Crystal & Space group & Method & Magnetic moment per atom [μB/atom] \\
\hline
HfW$_{3}$C$_{4}$ & R3m, rhombohedral & DFT (r2SCAN) & 0.00 \\